formula	system	theory	remark	result
amorphous In-Ga-Zn oxide (In:Ga:Zn = 1:3:2)	Ga atom (bonded to 5 O; to 4 O without the defect; 3.58 Å from the defect) at an O vacancy (charge +2; the missing O was bonded to 2 In, 1 Ga and 1 Zn; nearest metals Ga at 2.1 Å, In at 2.3 Å, Zn at 2.5 Å, In at 2.7 Å and Ga at 3.6 Å)	HSE06 on r²SCAN geometries	such values missed their lab check; a learned potential made the glass; includes a lasting rearrangement of the glass	C_Q (e²qQ/h) of ⁷¹Ga -19.7 MHz
amorphous In-Ga-Zn oxide (In:Ga:Zn = 2:2:1)	Ga atom (bonded to 4 O at 1.81 to 1.95 Å), defect-free, quenched sample 6	HSE06 on r²SCAN geometries	such values missed their lab check; a learned potential made the glass	C_Q (e²qQ/h) of ⁷¹Ga -21.6 MHz
amorphous Ga-Zn-O with Ga:Zn = 2:1	Ga atom (bonded to 4 O; 3.92 Å from the defect) at interstitial H (charge -1; as a hydroxyl; nearest metals Ga at 2.4 Å, Zn at 2.4 Å, Ga at 2.7 Å, Ga at 2.9 Å and Ga at 2.9 Å)	HSE06 on r²SCAN geometries	such values missed their lab check; a learned potential made the glass; metals trap two of the electrons, and in HSE06 such forms are almost never as stable as charge +1; includes a lasting rearrangement of the glass	C_Q (e²qQ/h) of ⁷¹Ga -11.0 MHz
amorphous In-Ga-Zn oxide (In:Ga:Zn = 1:2:1)	Ga atom (bonded to 4 O; 3.37 Å from the defect) at an O vacancy (charge 0; the missing O was bonded to 3 Ga; nearest metals Ga at 1.5 Å, Ga at 1.7 Å, Ga at 2.6 Å, Ga at 3.4 Å and Zn at 3.4 Å)	DFT (r2SCAN)	such values missed their lab check; a learned potential made the glass	C_Q (e²qQ/h) of ⁷¹Ga -18.5 MHz; EFG tensor asymmetry 0.89
amorphous InGaZnO4	Ga atom (bonded to 4 O at 1.84 to 1.88 Å), defect-free, quenched sample 3	HSE06 on r²SCAN geometries	such values missed their lab check; a learned potential made the glass	C_Q (e²qQ/h) of ⁷¹Ga -15.4 MHz
amorphous Ga2O3	Ga atom (bonded to 4 O; 3.23 Å from the defect) at an O vacancy holding two H (charge +2; as one H on metal and a hydroxyl; the missing O was bonded to 3 Ga; nearest metals Ga at 1.8 Å, Ga at 1.9 Å, Ga at 2.4 Å, Ga at 3.1 Å and Ga at 3.5 Å)	DFT (r2SCAN)	such values missed their lab check; a learned potential made the glass	C_Q (e²qQ/h) of ⁷¹Ga 14.2 MHz; EFG tensor asymmetry 0.58
amorphous phase of In-Ga-Zn-O with 2:3:1 cation stoichiometry	Ga atom (neighbours O at 1.87, 1.90, 1.93 and 1.97 Å; H at 1.69 Å; nearest metal Ga at 2.91 Å; 1.69 Å from the defect) at an O vacancy holding one H (charge +1; as H on metal; the missing O was bonded to 1 In and 2 Ga; nearest metals Ga at 2.0 Å, In at 2.0 Å, Ga at 2.4 Å, Ga at 3.5 Å and Zn at 3.5 Å)	LAK on r²SCAN geometries	such values missed their lab check; a learned potential made the glass	C_Q (e²qQ/h) of ⁷¹Ga 15.2 MHz; EFG tensor asymmetry 0.39
amorphous In-Ga-O with In:Ga = 1:5	Ga atom (bonded to 5 O; 1.98 Å from the defect) at an O vacancy (charge +2; the missing O was bonded to 3 Ga; nearest metals Ga at 2.0 Å, Ga at 2.1 Å, Ga at 2.5 Å, In at 3.0 Å and Ga at 3.3 Å)	HSE06 on r²SCAN geometries	such values missed their lab check; a learned potential made the glass	C_Q (e²qQ/h) of ⁷¹Ga -24.9 MHz
amorphous In-Ga-O with In:Ga = 1:1	Ga atom (bonded to 4 O at 1.82 to 1.89 Å) (the lower in coupling of 2 such), melt-quench model no. 1, without defects	DFT (r2SCAN)	such values missed their lab check; a learned potential made the glass	C_Q (e²qQ/h) of ⁷¹Ga -13.8 MHz; EFG tensor asymmetry 0.41
amorphous phase of In-Ga-Zn-O with 1:4:1 cation stoichiometry	Ga atom (bonded to 5 O; to 6 O without the defect; 2.36 Å from the defect) at interstitial H (charge -1; as a hydroxyl; nearest metals Ga at 2.4 Å, Ga at 2.5 Å, Ga at 2.9 Å, In at 3.1 Å and Ga at 3.3 Å)	HSE06 on r²SCAN geometries	such values missed their lab check; a learned potential made the glass; metals trap two of the electrons, and in HSE06 such forms are almost never as stable as charge +1	C_Q (e²qQ/h) of ⁷¹Ga 23.1 MHz
amorphous phase of In-Ga-Zn-O with 2:1:2 cation stoichiometry	Ga atom (bonded to 4 O; 2.76 Å from the defect) at an O vacancy holding two H (charge +2; as one H on metal and a hydroxyl; the missing O was bonded to 1 In, 1 Ga and 2 Zn; nearest metals Zn at 1.8 Å, Zn at 2.0 Å, Ga at 2.2 Å, In at 2.9 Å and Zn at 3.3 Å)	LAK on r²SCAN geometries	such values missed their lab check; a learned potential made the glass	C_Q (e²qQ/h) of ⁷¹Ga -13.3 MHz
amorphous Ga-Zn-O with Ga:Zn = 5:1	Ga atom (neighbours O at 1.82, 1.85 and 1.87 Å; H at 1.55 Å; nearest metal Ga at 3.10 Å; 1.55 Å from the defect) at an O vacancy holding two H (charge 0; as two H on metals; the missing O was bonded to 2 Ga and 2 Zn; nearest metals Zn at 1.8 Å, Ga at 2.0 Å, Ga at 2.1 Å, Zn at 2.3 Å and Ga at 3.3 Å)	HSE06 on r²SCAN geometries	such values missed their lab check; a learned potential made the glass	C_Q (e²qQ/h) of ⁷¹Ga 26.7 MHz; EFG tensor asymmetry 0.49
amorphous phase of In-Ga-Zn-O with 1:1:4 cation stoichiometry	Ga atom (bonded to 4 O; 2.84 Å from the defect) at an O vacancy (charge +2; the missing O was bonded to 1 In, 1 Ga and 1 Zn; nearest metals In at 2.2 Å, Zn at 2.3 Å, Ga at 2.8 Å, Zn at 3.1 Å and Zn at 3.4 Å)	HSE06 on r²SCAN geometries	such values missed their lab check; a learned potential made the glass	C_Q (e²qQ/h) of ⁷¹Ga 25.6 MHz
amorphous phase of In-Ga-Zn-O with 1:1:2 cation stoichiometry	Ga atom (bonded to 4 O at 1.83 to 1.88 Å), melt-quench model no. 3, without defects	LAK on r²SCAN geometries	such values missed their lab check; a learned potential made the glass	C_Q (e²qQ/h) of ⁷¹Ga 9.9 MHz
amorphous Ga-Zn-O with Ga:Zn = 1:1	Ga atom (bonded to 5 O at 1.86 to 1.97 Å), melt-quench model no. 1, without defects	LAK on r²SCAN geometries	such values missed their lab check; a learned potential made the glass	C_Q (e²qQ/h) of ⁷¹Ga 13.4 MHz
amorphous Ga-Zn oxide (Ga:Zn = 1:2)	Ga atom (with a share of the trapped electrons; neighbours O at 1.86, 1.88 and 2.12 Å; nearest metal Zn at 2.49 Å; 1.48 Å from the defect) at an O vacancy (charge 0; the missing O was bonded to 1 Ga and 2 Zn; nearest metals Zn at 1.4 Å, Ga at 1.5 Å, Zn at 2.2 Å, Ga at 3.2 Å and Ga at 3.5 Å)	LAK on r²SCAN geometries	such values missed their lab check; a learned potential made the glass	C_Q (e²qQ/h) of ⁷¹Ga 30.7 MHz; EFG tensor asymmetry 0.78